Calculated properties

Within r²SCAN+rVV10, orthorhombic thulium cobaltite is found to have a formation energy of -2.76 eV per atom.
Within DFT (r2SCAN), Ca4Al2Si2O11 (Cc) is found to have a formation energy of -3.29 eV per atom.
Within DFT (r2SCAN), NdMnSi (P4/nmm) is found to have a formation energy of -0.62 eV per atom.
Pd2SbTe (P-6m2) was studied in r²SCAN+rVV10, where its formation energy equals -0.40 eV per atom.
Within r²SCAN+rVV10, Sr2Cu2ZrS5 (C2/m) is found to have a formation energy of -1.67 eV per atom.
RbK2GdV2O8 (P-3m1) was studied in r²SCAN+U, where its formation energy equals -2.72 eV per atom.
Within DFT (r2SCAN), Sr2Zn6Si3 (P-62m) is found to have a formation energy of -0.32 eV per atom.
Cd2Ti3O8 (P63mc) was studied in r²SCANh, where its formation energy equals -2.69 eV per atom.
Within r²SCAN+rVV10, TiTa6Mo5 (P4/mmm) is found to have a formation energy of -0.14 eV per atom.
NiSnF6 (R-3) was studied in r²SCAN+U, where its formation energy equals -2.59 eV per atom.
Within r²SCAN+rVV10, Hg3GeI2 (Cmce) is found to have a formation energy of -0.14 eV per atom.
Within DFT (r2SCAN), Sr4Pd5Zn3 (P-6m2) is found to have a formation energy of -0.56 eV per atom.